Task: estimate the PBEsol ΔSCF on r2SCAN geometries result for a defect pair of a hydrogen interstitial defect and a fluorine atom occupying an oxygen lattice site (H$_{i}$–F$_{O}$) in O4 Si1 Zr1 (#141) (charge 0, atom: Si with 1 H at 1.45 Å, 3 O at 1.64 to 1.65 Å and 1 F at 2.12 Å, 1.5 Å from the defect) (remark: such values missed their lab check; the frozen core may make Si's shifts 10 to 20% too large).
Answer: Si 2p BE shift vs. pristine crystal -0.47 eV

Task: estimate the PBEsol ΔSCF on r2SCAN+rVV10 geometries result for an S atom (bonded to 2 C, and to Ti of the surface) of intact adsorbed thiophene on bare TiO$_{2}$ anatase (101) surface (at a coverage of 0.86/nm²) (remark: its lab check passed, but had no case like this).
Answer: BE(S 2p3/2) relative to E$_{vac}$ of the surface prior to adsorption (single-line experimental calibration) 169.46 eV